{"compound": "a free-standing (100) film of 6 cation layers cut from polar orthorhombic (Pca21) HfO2", "system": "polar axis c, with 3 H2O taken up on each face per 25 Å² cell", "method": "LDA on r2SCAN+rVV10 geometries", "remark": "not checked against measurements; some molecules are loosely bound and turn easily; sensitive to the arrangement of H", "absolute electrostatic potential energy difference between the vacuum regions on either side of the slab [eV]": 0.03}
{"compound": "unsupported 5-cation-layer ZrO2 (111) slab cleaved from the cubic Fm-3m phase", "system": "adsorbate density 4 H2O/45 Å² on each face", "method": "r2SCAN+rVV10", "remark": "not checked against measurements; the film left that phase as it relaxed, and what it became depends on the search; sensitive to the arrangement of H", "absolute electrostatic potential energy difference between the vacuum regions on either side of the slab [eV]": 0.00}